| crystal | symmetry | system | method | ω at 50% κph accumulation (100 nm grains) [1/cm] | ω at 90% κph accumulation (100 nm grains) [1/cm] |
|---|---|---|---|---|---|
| rhombohedral In4HgP4S | R3m, #160 | at T = 600 K | r2SCAN+rVV10 | 69 | 137 |
| hexagonal CuHo3GeS7 | P6_3, #173 | at T = 600 K | r²SCAN | 39 | 89 |
| Ca3N2 | C2/m | at 300 K | r²SCAN | 97 | 285 |
| orthorhombic Al2BaTe2Se2 | Cccm, #66 | at T = 300 K | r2SCAN+rVV10 | 45 | 318 |
| ZnGa2S4 | P-42m | at 300 K | r²SCAN | 73 | 126 |
| triclinic Cu3Mo2O10H2 | P-1, #2 | at T = 300 K | r²SCAN | 59 | 211 |
| AgZn2BO4 | I-42m | at 300 K | r²SCAN | 79 | 204 |
| AgZnInSe3 | Cm | at 300 K | r2SCAN+rVV10 | 44 | 99 |